K$_{5}$As$_{3}$O$_{10}$ [P2$_{1}$2$_{1}$2$_{1}$, No. 19] / DFT-r2SCAN / cell volume per atom 17.0 A^3/atom
D022-TiGa$_{3}$ / DFT-r2SCAN / real part of the dielectric constant at a wavelength of 633 nm 18 / ε″(633 nm) 21
Rb3TlTe2 [Ibam] / r²SCAN+rVV10 shifted to the HSE06 gap / calculated energy difference ΔE (absorption onset minus band gap) 0.24 eV / photon energy hν at the 10 per micron onset of direct absorption 2.55 eV / α$_{dir}$(589 nm) 3.3 per μm / ideal PCE at 0.5 μm absorber thickness (direct transitions only) 21.7 %
Ag2UO2F4 [C2/m] / DFT-r2SCAN / E above hull 15 meV per atom / cohesive energy 4.70 eV atom⁻¹ / crystallographic density D$_{x}$ 7.35 g/cc / formation energy with SOC -2.443 eV atom⁻¹